TiCpN adsorbed on N/Ti-terminated TiN(100) by rev-vdW-DF2 => net Bader charge on the adsorbate -0.36 e, work function change on adsorption (one adsorbate per 1.07 nm²) 0.50 eV, highest harmonic wavenumber of the adsorbate 3151 cm-1
Ru(C2H5) adsorbate on Ru(10-15) by rev-vdW-DF2 => net Bader charge on the adsorbate -0.13 e, work function change on adsorption (one adsorbate per 1.35 nm²) -0.60 eV, highest harmonic wavenumber of the adsorbate 3045 cm-1
MoOCl4 adsorbed on amorphous SiO2 with 2.1 OSiMe3 and 2.1 OH per nm², adsorbed without dissociation, 0.69/nm² by r2SCAN+rVV10 (remark: one small patch, and a learned potential made the glass; the surface is metastable, as it has a lower form) => net Bader charge on the adsorbate -0.02 e, vacuum level shift on adsorption 0.08 eV
CHCHCHCHCCHC adsorbate on Ir(111) by rev-vdW-DF2 => net Bader charge on the adsorbate -0.72 e, work function change on adsorption (one adsorbate per 1.03 nm²) -1.18 eV, highest harmonic wavenumber of the adsorbate 3072 cm-1